Calculated properties

[r2SCAN] Rh4Si5 (P2_1/m, no. 11): compression modulus = 197 GPa
[r2SCAN+rVV10] AlHF2 (C2/c, no. 15): STH level depth = 4.51 eV, STH binding energy = 1.81 eV, activation energy for hole hopping = 0.554 eV
[r2SCAN] La3Co (Pnma, no. 62): mean atomic volume = 29.9 A^3/atom
[GW (G0W0 from r2SCAN)] SrNd2Se4 (I-42d, no. 122) (remark: 4f levels left out): calculated band gap Eg = 3.06 eV
[HSE06] Cs2CoO3 (Cmce): calculated smallest valence-to-conduction band separation at the same k-point = 3.09 eV
[r2SCAN] YSc15Ge32 (Cm, no. 8): rigidity modulus = 60 GPa, Young's modulus E = 145 GPa
[r2SCANh] ScGa15As12P4 (R3m, no. 160): calculated band gap Eg = 1.92 eV
[r2SCAN+rVV10] La10Sb3Te3 (P-62m, no. 189): total magnetic moment per atom = 0.00 Bohr magnetons per atom
[r2SCAN+U] MgNi4O8 (R-3m, no. 166): Li insertion capacity = 68 mAh/g
[r2SCAN+rVV10] CuBS2 (I-42d, no. 122), (102) surface: surface energy per unit area = 0.67 J m⁻²
[r2SCAN] SrGe(PO4)2 (C2/c): rigidity modulus = 57 GPa, Young's modulus E = 140 GPa
[r2SCAN] TiNb2 (C2/m, no. 12), (001) surface: electron work function = 4.56 eV
[r2SCAN] Ca3Al3N5 (P-1, no. 2), (001) surface: ionisation energy I at the semilocal level = 5.19 eV, electron affinity (semilocal DFT) = 2.00 eV
[PBE0] Ba8Sr23MnO32 (Pmmm, no. 47): enthalpy of formation = -2.66 eV/atom
[r2SCAN+rVV10] Y3MgIn2 (P-3m1, no. 164): mean surface energy of the equilibrium morphology = 1.26 J m⁻², Wulff area fraction of the main facet family = 24 %, equilibrium crystal shape (ECS) flatness = 1.002, elongation ratio of the Wulff shape = 1, equilibrium morphology sphericity = 0.96, formation energy at a particle size of 5 nm = -0.260 eV/atom
[r2SCANh] Ba12Sr4MnTi15O48 (Cm, no. 8): calculated energy gap including spin-orbit interaction = 3.40 eV, ρ_calc = 5.77 g/cm3, formation energy with respect to competing phases = 13 meV atom⁻¹